First-principles data

SnBeS$_2$ (Cm, monoclinic) was studied in PBE+D3(BJ), where its calculated bandgap equals 1.3 eV.
A 2D form of Al$_2$SeS (P6$_3$mc, hexagonal) (3 layers) was studied in PBEsol+D3(BJ), where its calculated bandgap equals 1.3 eV.
NaBiSSe(11$\bar{2}$0) surface (R3m, rhombohedral) (6.1 Å film) was studied in HSE06@PBE, where its calculated bandgap equals 1.3 eV.
Within DFT-PBEsol, the (010) surface of MgCd2HgSe4 (Cm) (10.7 Å film) is found to have a calculated bandgap of 1.3 eV.
PbSn$_3$O$_4$ (Amm2, orthorhombic) was studied in HSEsol, where its calculated bandgap equals 0.6 eV.
KInTe$_2$(101) surface (I4/mcm, tetragonal) (11.3 Å film) was studied in HSE06@PBE, where its calculated bandgap equals 2.0 eV.
A 2D form of B$_2$CTe (R3m, rhombohedral) (4 layers) was studied in rev-vdW-DF2, where its calculated bandgap equals 0.0 eV.
Within DFT (LDA), Sc$_2$Ge$_2$SeS$_4$ (P3m1, trigonal) is found to have a calculated bandgap of 0.7 eV.